Q: What does CCSD(T)//ωB97X-D3(BJ) give for the gas-phase protolysis TaH2F3 + H2 → TaH3F2 + HF (remark: the same calculation in ωB97M-V missed its lab check on activation energies; the saddle lies below the separated products; its basis overbinds saddles with such heavy atoms, so the barrier is probably too low)?
A: The activation enthalpy ΔH‡ at 298 K for the singlet pathway from isolated reactants is 136.5 kJ/mol.

Q: What does PW6B95-D3(BJ)//ωB97X-D3(BJ) give for the reaction of BBr₃ with H₂O₂ to form BBr₂OOH and HBr in the gas phase (remark: the same calculation in ωB97M-V missed its lab check on activation energies)?
A: The activation enthalpy ΔH‡ at 298 K for the singlet pathway from isolated reactants is 39.2 kJ/mol.

Task: estimate the r2SCAN-D4//ωB97X-D3(BJ) result for the reaction of WCl₂I₃ with HI to form WClI₄ and HCl in the gas phase (remark: the same calculation in ωB97M-V missed its lab check on activation energies; strong spin-orbit coupling is left out).
Answer: 298 K activation enthalpy for the doublet channel measured from the separated-reactant asymptote 13.4 kJ/mol

Q: What does CCSD(T)//ωB97X-D3(BJ) give for the gas-phase protolysis WO2Cl2 + HN(CH3)2 → WO2(N(CH3)2)Cl + HCl (remark: the same calculation in ωB97M-V missed its lab check on activation energies; its basis overbinds saddles with such heavy atoms, so the barrier is probably too low)?
A: The activation enthalpy ΔH‡ at 298 K for the singlet pathway from isolated reactants is 30.2 kJ/mol.

Task: estimate the PBE0-D3(BJ)//ωB97X-D3(BJ) result for the reaction of WOFI₃ with HI to form WOI₄ and HF in the gas phase (remark: the same calculation in ωB97M-V missed its lab check on activation energies).
Answer: activation enthalpy ΔH‡ at 298 K for the singlet pathway from isolated reactants 40.5 kJ/mol

Q: What does PW6B95-D3(BJ)//ωB97X-D3(BJ) give for the gas-phase protolysis SiH(CH3)3 + CH3C(O)OH → SiH(CH3)2(OC(CH3)(O)) + CH4 (remark: the same calculation in ωB97M-V missed its lab check on activation energies)?
A: The activation enthalpy ΔH‡ at 298 K for the singlet pathway from isolated reactants is 152.5 kJ/mol.

Q: What does PW6B95-D3(BJ)//ωB97X-D3(BJ) give for the reaction of Ta(CH₃)₃Cl₂ with PH₃ to form Ta(CH₃)₂(PH₂)Cl₂ and CH₄ in the gas phase (remark: the same calculation in ωB97M-V missed its lab check on activation energies)?
A: The activation enthalpy ΔH‡ at 298 K for the singlet pathway from isolated reactants is 87.0 kJ/mol.

Q: What does PBE0-D3(BJ)//ωB97X-D3(BJ) give for the gas-phase ligand exchange MoH2Cp2 + Al(N(CH3)2)3 → MoH(N(CH3)2)Cp2 + AlH(N(CH3)2)2 (remark: not checked against measurements; the saddle lies below the separated products)?
A: The activation enthalpy ΔH‡ at 298 K for the singlet pathway from isolated reactants is 94.8 kJ/mol.

Task: estimate the PBE0-D3(BJ)//ωB97X-D3(BJ) result for the reaction of SiCl(CH₃)₃ with CH₃CH₂OH to form SiCl(CH₃)₂(OCH₂CH₃) and CH₄ in the gas phase (remark: the same calculation in ωB97M-V missed its lab check on activation energies).
Answer: activation enthalpy ΔH‡ at 298 K for the singlet pathway from isolated reactants 149.3 kJ/mol

Task: estimate the PW6B95-D3(BJ)//ωB97X-D3(BJ) result for the gas-phase protolysis NbH3Cp2 + HI → NbH2Cp2I + H2 (remark: the same calculation in ωB97M-V missed its lab check on activation energies).
Answer: activation enthalpy ΔH‡ at 298 K for the singlet pathway from isolated reactants 28.4 kJ/mol

Q: What does ωB97M-V//ωB97X-D3(BJ) give for the gas-phase abstraction Al(CH3CH(CH3)O)(CH3)2 + F → Al(CH3CH(CH3)O)(CH2)(CH3) + HF (remark: this method missed its lab check on activation energies; the saddle lies below the separated products)?
A: The 298 K activation enthalpy for the doublet channel measured from the separated-reactant asymptote is -177.8 kJ/mol.

Q: What does PBE0-D3(BJ)//ωB97X-D3(BJ) give for the gas-phase reaction of RuF₅ with CH₃CH(CH₃)OH to form Ru(CH₃CH(CH₃)O)F₄ by proton transfer and HF elimination (remark: the same calculation in ωB97M-V missed its lab check on activation energies; the saddle lies below the separated products)?
A: The transition-state enthalpy relative to the free reactants at 298 K for the quartet pathway is -94.8 kJ/mol.

Task: estimate the r2SCAN-D4//ωB97X-D3(BJ) result for the gas-phase ligand-exchange reaction SiH₂I₂ + Al(C₂H₅)₃ → SiH₂ICH₂CH₃ + Al(C₂H₅)₂I (remark: not checked against measurements).
Answer: activation enthalpy ΔH‡ at 298 K for the singlet pathway from isolated reactants 44.5 kJ/mol

Q: What does r2SCAN-D4//ωB97X-D3(BJ) give for the gas-phase protonolysis V(N(CH₃)₂)4 + HCOOH → V(N(CH₃)₂)3(HCOO) + HN(CH₃)₂ (remark: the same calculation in ωB97M-V missed its lab check on activation energies)?
A: The 298 K activation enthalpy for the doublet channel measured from the separated-reactant asymptote is -42.6 kJ/mol.

Task: estimate the ωB97M-V//ωB97X-D3(BJ) result for the gas-phase silylation reaction BBr₃ + SiHCl₃ → BBr₂SiCl₃ + HBr (remark: not checked against measurements).
Answer: activation enthalpy ΔH‡ at 298 K for the singlet pathway from isolated reactants 160.6 kJ/mol

Task: estimate the PW6B95-D3(BJ)//ωB97X-D3(BJ) result for the gas-phase ligand-exchange reaction Al(C₂H₅)₂Cl + Zn(C₂H₅)₂ → Al(C₂H₅)₃ + Zn(C₂H₅)Cl (remark: not checked against measurements; the saddle lies below the separated products).
Answer: activation enthalpy ΔH‡ at 298 K for the singlet pathway from isolated reactants -15.5 kJ/mol